Within r2SCAN+rVV10, Sr3Ga2As4 (C2/m) is found to have a shortest Ga–As distance of 2.39 Å and a shortest Sr–As distance of 3.04 Å. Within r2SCAN meta-GGA, LiCaAlH6 (P-31c, trigonal) is found to have a volume of 10.3 A^3/atom. Within r2SCAN+U, MnGeTeO6 (P312, trigonal) is found to have a modulus of the oxygen nuclear quadrupole coupling e²Qq/h of 6.92 MHz and a maximum oxygen nuclear quadrupole resonance (NQR) frequency of 1.91 MHz. TeCl (C2/m, monoclinic) was studied in r2SCAN+rVV10, where its electron effective mass along b equals 0.15 m₀, its electron effective mass along [100] equals 0.42 m₀ and its electron effective mass perpendicular to the ab plane equals 9.8 m₀. IrAsBr2 (P3m1) was studied in r2SCAN+rVV10, where its m_n* parallel to the (001) plane equals 0.48 m₀ and its c-axis electron effective mass equals 0.55 m₀. BaAsS3 (Pna2_1, orthorhombic) was studied in HSE06 hybrid DFT, where its computed E_gap equals 0.00 eV. Within r2SCAN meta-GGA, SrPt6B4 (P-3m1, trigonal) is found to have a DOS at the Fermi level (SOC included) of 0.30 per eV per atom. Within r2SCAN+rVV10, Sb-121 Moessbauer spectrometry of ordered Sr0.5Ca0.5AuSb (P-3m1, trigonal) is found to have an isomer shift (IS) at the Sb site relative to InSb of 1.47 mm/s, a Sb Mössbauer quadrupole coupling constant e²qQ of 9.11 mm/s, an electric field gradient V_zz at Sb of -20.8 ×10²¹ V/m² and a Sb quadrupolar asymmetry parameter η_Q of 0.00. Within r2SCAN meta-GGA, Ir2NiGe (Fmmm) is found to have an iridium 5d occupation number per atom of 8.0, a mean energy of the filled iridium 5d states measured from the Fermi level of -3.21 eV, a nickel 3d occupation number per atom of 8.8, a mean energy of the filled nickel 3d states measured from the Fermi level of -2.08 eV, a germanium 4s occupation number per atom of 1.4 and a mean energy of the filled germanium 4s states measured from the Fermi level of -10.04 eV. Pm2TbIn3Se6 (C2/m, monoclinic) was studied in HSE06 hybrid DFT (remark: 4f levels left out), where its computed minimum direct energy gap equals 1.72 eV. Within r2SCAN+rVV10, PdV2Te6 (C2/m, monoclinic) is found to have a shortest V–Te distance of 2.64 Å and a shortest Pd–Te distance of 2.69 Å. Within r2SCAN+U, Ba5Mn3O12F (P63/m) is found to have a Bader partial charge averaged over Ba sites of 1.65 e, a Bader partial charge averaged over Mn sites of 1.95 e, a Bader partial charge averaged over O sites of -1.10 e and a Bader partial charge averaged over F sites of -0.86 e.